compound, case, theory, remark, result
a-Si3N4 with 4.3 NH2/nm² and 4.3 NH/nm², "etch step (*N)3Si(NH2) + HF(g) + HF(g) → (*N)3SiF + HF(g) + NH3(g) (HF replacing NH2, with a second HF as the proton's relay), at the silicon atom originally bound to nitrogen at 1.72, 1.75, 1.77 and 1.77 Å, with the 1.72 Å bond being cleaved, 1.16 nm² slab model", HSE06-D3(BJ)//r²SCAN+rVV10, "r2SCAN+rVV10 missed its lab check on barriers; a higher saddle may lie on the way; its edge-sharing tetrahedra may be unusually reactive; one patch of a glass that a learned potential made; one site of one small amorphous model; the saddle covers only a later part of the step; the surface is metastable, as it has a lower form", relative TS energy (separated reactants = 0) -0.56 eV
phosphosilicate glass with one P to eight Si (modelled as Si32P4O74), "reaction P-O + HBr → P-Br + H-O of one molecule with one P-O bond, at one 1.56 Å bond picked as typical, with the attacked P bonded to 4 O, and the leaving O to 1 P and 1 Si at an angle of 127° to the bond", PBE0-D3(BJ) on r²SCAN+rVV10 geometries, "barely checked against measurements; the glass is a bond-switching model; other bonds change too; probably about 0.2 eV too low, to judge by coupled cluster on molecules; the highest of 2 saddles; a higher saddle may lie on the way", E(TS) − E(free molecule) − E(empty glass) 2.36 eV; ΔE‡ relative to the molecule's lowest minimum beside the bond 2.59 eV
amorphous SiC:H dielectric whose H atomic fraction is 42% (represented by Si40C44H60), "reaction Si-H + HBr → Si-Br + H2 of one molecule with one Si-H bond, one representative scissile bond of 1.48 Å, first coordination shells: 1 H and 3 C around the attacked Si, 1 Si around the leaving H", rev-vdW-DF2 on r²SCAN+rVV10 geometries, "barely checked against measurements; the glass is a bond-switching model; probably about 0.2 eV too low, to judge by coupled cluster on molecules", E(TS) − E(free molecule) − E(empty glass) 1.66 eV; ΔE‡ relative to the molecule's lowest minimum beside the bond 1.06 eV
Si(110) surface with each topmost Si atom bonded to one H atom, "etch step (*Si)(*SiH)2Si• + FNO(g) → (*Si)(*SiH)2SiF + NO(g) (the dangling bond taking F from FNO), simulation cell of 1.25 nm²", rev-vdW-DF2//r²SCAN+rVV10, r2SCAN+rVV10 missed its lab check on barriers; other bonds change too; semilocal DFT tends to lower or remove radicals' barriers, relative TS energy (separated reactants = 0) -1.10 eV
densified SiO2 glass, "reaction Si-O + NH3 → Si-NH2 + H-O of one molecule with one Si-O bond, one representative site, d(Si–O) = 1.62 Å, ∠Si–O–Si = 125°, attacked Si bound to 4 O, leaving O to 2 Si", r²SCAN on r²SCAN+rVV10 geometries, "barely checked against measurements; the glass is a bond-switching model; probably about 0.2 eV too low, to judge by coupled cluster on molecules; a higher saddle may lie on the way", E(TS) − E(free molecule) − E(empty glass) 2.70 eV
amorphous Si44O66 cell representing SiOₓ at x = 1.5, "reaction Si-O + HCl → Si-Cl + H-O of one molecule with one Si-O bond, for one 1.63 Å Si–O bond selected for low product energy, attacked Si coordinated by 4 O, leaving O by 2 Si, Si–O–Si angle 153°", r²SCAN on r²SCAN+rVV10 geometries, "barely checked against measurements; the glass is a bond-switching model; probably about 0.2 eV too low, to judge by coupled cluster on molecules", E(TS) − E(free molecule) − E(empty glass) 1.42 eV; ΔE‡ relative to the molecule's lowest minimum beside the bond 1.23 eV
amorphous ZnSnO3, "reaction Sn-O + H2 → Sn-H + H-O of one molecule with one Sn-O bond, at one 1.96 Å bond picked for a low product, with the attacked Sn bonded to 5 O, and the leaving O to 1 Sn and 2 Zn at angles of 110° and 112° to the bond", PBE0-D3(BJ) on r²SCAN+rVV10 geometries, "barely checked against measurements; a learned potential made the glass; other bonds change too; probably about 0.2 eV too low, to judge by coupled cluster on molecules; the search is unsure in glasses with a metal; reducing the cations instead may be far more favourable; the attacked bond doesn't fully break", E(TS) − E(free molecule) − E(empty glass) 1.50 eV; ΔE‡ relative to the molecule's lowest minimum beside the bond 0.94 eV
hydrogen-free a-SiOC containing 9 at.% carbon (Si42C10O64 cell), "reaction Si-C + CH3OH → Si-OCH3 + H-C of one molecule with one Si-C bond, lowest identified by screening such bonds", PBE0-D3(BJ) on r²SCAN+rVV10 geometries, "barely checked against measurements; the glass is a bond-switching model; probably about 0.2 eV too low, to judge by coupled cluster on molecules", E(TS) − E(free molecule) − E(empty glass) 0.30 eV